First-principles data

According to HSE06 hybrid DFT, CoRhSe<sub>4</sub> (P2<sub>1</sub>/c, no. 14) has a calculated band gap E<sub>g</sub> of 0.00 eV. At the HSE06 hybrid DFT level, GdIn3S6 (P21/m) shows a calculated band gap E<sub>g</sub> of 1.93 eV. According to HSE06 hybrid DFT, AsGeNiO<sub>6</sub> (P-31c, no. 163) has a calculated band gap E<sub>g</sub> of 0.00 eV. According to HSE06 hybrid DFT, NaP5 (Pnma) has a calculated band gap E<sub>g</sub> of 2.06 eV.